Computed values

We ran DFT (r2SCAN) on YCu11Al (C2/m) and found that its plasma frequency ω_p is 5.13 eV, its rms Fermi velocity ⟨v_F²⟩^(1/2) is 6.15 ×10⁵ m/s, its interconnect figure of merit ρλ is 12.3 ×10⁻¹⁶ Ω m², its lowest Drude plasma frequency is 4.40 eV, its ħω_p (max) is 5.48 eV and its electrical resistivity times electron mean free path (ρ·λ) for transport along the best axis is 11.0 ×10⁻¹⁶ Ω m².
We ran r²SCAN+U on Cs2PuBr6 (Fm-3m) and found that its atomic volume is 39 Å^3/atom.
We ran DFT (r2SCAN) on PdPtAgIn (F-43m) and found that its imaginary part of the dielectric constant due to interband transitions at 3 eV is 7.3 and its imaginary part of the dielectric constant due to interband transitions at 5 eV is 5.5.
When Tl2VBr2Cl4 (C2/m) is calculated with r²SCAN+U+rVV10, the bulk modulus divided by modulus of rigidity is 3.69, the longitudinal wave speed c_L is 2.40 km s⁻¹, the transverse speed of sound is 1.07 km s⁻¹, the v_m is 1.21 km s⁻¹, the Debye temperature θ_D is 121 K and the minimal lattice thermal conductivity (k_min) is 0.28 W/mK.
When Sr2PtAu (P4/mmm) is calculated with DFT (r2SCAN), the Pt 5d PDOS per atom integrated over occupied states is 9.6, the normalized first moment of the occupied Pt 5d projected density of states about E_F is -2.65 eV, the Au 5d PDOS per atom integrated over occupied states is 9.9 and the normalized first moment of the occupied Au 5d projected density of states about E_F is -4.66 eV.
We ran hybrid DFT (HSE06) on KBiIF3 (C2/m) and found that its calculated direct band gap is 4.02 eV, its calculated band-gap energy (incl. SOC) is 2.99 eV and its calculated smallest same-k valence-to-conduction gap with SOC is 3.13 eV.
When C6H6BNO4 (P21/c) is calculated with r²SCAN+rVV10, the ⟨q_Bader⟩(C) is -0.07 e, the ⟨q_Bader⟩(H) is 0.28 e, the ⟨q_Bader⟩(B) is 2.31 e, the ⟨q_Bader⟩(O) is -0.98 e and the ⟨q_Bader⟩(N) is 0.34 e.
When La2Ir2Al (Immm) is calculated with DFT (r2SCAN), the unsigned quadrupole coupling constant (QCC) of Al is 14.3 MHz and the highest NQR transition frequency for Al is 4.15 MHz.
We ran r²SCAN shifted to the HSE06 gap on Sr3VN3 (P63/m) and found that its refractive index extrapolated to infinite wavelength is 2.54, its high-frequency dielectric constant ε_∞ is 6.47, its real refractive index (589 nm) is 2.55, its birefringence in the long-wavelength limit is 0.444, its birefringence at 589 nm is 0.396 and its direct optical absorption onset E_onset at 1 μm⁻¹ is 1.63 eV.
When BaPd2Au (R-3m) is calculated with DFT (r2SCAN), the mean atoms-in-molecules (AIM) basin volume for Ba is 28.0 Å^3, the mean atoms-in-molecules (AIM) basin volume for Pd is 22.1 Å^3 and the mean atoms-in-molecules (AIM) basin volume for Au is 26.6 Å^3.
When La6CoTe2 (P-62m) is calculated with r²SCAN+rVV10, the Te 5s PDOS per atom integrated over occupied states is 1.6, the normalized first moment of the occupied Te 5s projected density of states about E_F is -12.07 eV, the Te 5p PDOS per atom integrated over occupied states is 4.2 and the normalized first moment of the occupied Te 5p projected density of states about E_F is -3.97 eV.
When MgRuSn4 (I4/mcm) is calculated with DFT (r2SCAN), the density of states at the Fermi level with spin-orbit coupling is 0.22 per eV per atom.
We ran DFT (r2SCAN) on CePd2Si2 (I4/mmm) and found that its atomic volume is 18 Å^3/atom.
We ran r²SCAN shifted to the HSE06 gap on Cs2AgAl3F12 (R-3m) and found that its direct optical absorption onset E_onset at 1 μm⁻¹ is 8.30 eV, its calculated energy difference ΔE (absorption onset minus band gap) is 2.51 eV, its direct optical absorption onset E_onset at 10 μm⁻¹ is 9.07 eV, its α_dir(589 nm) is 0.00 per μm and its ideal solar cell efficiency for a 0.5 μm thick absorber with direct absorption only is 0.0 %.
When Mg2Ir4In2B (I4/mmm) is calculated with DFT (r2SCAN), the average interband contribution to Im(ε) in the 800–2500 nm range is 15.
We ran r²SCAN+rVV10 on Sc3BiSb2 (Immm) and found that its stiffness matrix element C44 is 27.6 GPa, its stiffness matrix element C55 is 68.4 GPa and its stiffness matrix element C66 is 27.7 GPa.